Computed values

## α-cristobalite SiO2(101) with 4.9 × 10¹⁴ F atoms per cm², ligand transfer F* + SiF2Cl2 → Cl* + SiF3Cl, which hands Cl to a top Si atom (originally bonded to 3 O and 1 F), surface area of 1.63 nm² per cell
ωB97M-V//r²SCAN+rVV10 with a CCSD(T) cluster correction results
remark: not checked against measurements
adsorption energy E_ads prior to reaction, with negative values for exothermic adsorption: -0.35 eV
ΔE_r from isolated reactants to desorbed products: -0.04 eV
energy change from the separated reactants to the products as adsorbed, desorption not included: -0.23 eV
energy to desorb the gaseous product: 0.19 eV

## SiH3CH3* → SiH2CH3* + H* over Si-terminated NbSi2(10-12) in the presence of 7.8 CH3O per nm², in-plane cell area 1.53 nm²
RPBE//rev-vdW-DF2 results
remark: not checked against measurements; the surface itself rearranges; an adsorbed state may be short-lived
reaction energy E_rxn, non-interacting separate adsorbates: 1.45 eV

## Hf_i in a-SiN:H ([H] = 20 at.%), in the +4 charge state, mean over the most stable site of each cell
r2SCAN results
remark: the glass is a bond-switching model
Bader partial charge of hafnium: 2.50 e
total spin moment M_tot: 0.0 μ_B

## Mo3Al (space group Pm-3n, cubic), interstitial P, at 1 bar P2, assuming no compound formation
PBEsol on rescaled r²SCAN geometries results
remark: not checked against measurements
log10 of the phosphorus solubility (atoms per host atom) at 100 °C: -46.2
log10 of the phosphorus solubility (atoms per host atom) at 400 °C: -27.6
log10 of the phosphorus solubility (atoms per host atom) at 800 °C: -18.9

## otherwise clean GaAs(110), reaction H* + H* → H2(g) (recombinative desorption) at two bonded surface atoms (Ga-H and N-H), 1.35 nm² cell
ωB97M-V//r²SCAN+rVV10 results
remark: not checked against measurements
energy change of reaction, final state = separated products: 1.29 eV
reaction energy with products still adsorbed: 1.18 eV
desorption energy of the volatile product: 0.12 eV

## PtSi (space group Pnma), free-standing 1.79 nm thick (001) film, 24 atomic layers, both faces Si-terminated and cut 0.66 Å above the next Pt layer, 300 K, current along [100]
PBEsol + non-self-consistent spin-orbit coupling on rescaled r²SCAN geometries results
remark: not checked against measurements
ballistic Landauer conductance per unit width at μ − E_F = -0.2 eV: 7.77 G₀/nm
ballistic Landauer conductance per unit width at μ − E_F = -0.1 eV: 8.09 G₀/nm
ballistic Landauer conductance per unit width at μ − E_F = +0.1 eV: 8.08 G₀/nm
ballistic Landauer conductance per unit width at μ − E_F = +0.2 eV: 8.73 G₀/nm

## C-type Sc2O3, Ca(i) migration, path: the lowest for long-range travel, charge +2
HSE06 results
remark: not checked against measurements
diffusion energy barrier: 2.23 eV
activation volume for migration (positive when the barrier increases with pressure): 5.6 Å^3
biaxial strain sensitivity of the activation energy for migration, (001) plane, tension positive, signed minimum over orientations: -191 meV/%
maximum ∂E_m/∂ε_biax over orientations, (001) plane, tensile strain positive: 10 meV/%
(∂E_m/∂ε)_min over orientations, uniaxial stress along [110], tension positive: -154 meV/%
upper limit over orientations of the slope of hopping barrier versus tensile strain, uniaxial loading along [110]: 64 meV/%

## free-standing 1H-WSe2 monolayer with one top-face Se monovacancy and a single H atom on the sheet, at the transition state for permeation
RPBE-D3(0) on r²SCAN+rVV10 geometries results
remark: the highest hop lies on one face, not in the crossing
net spin magnetic moment μ_s: 1 μ_B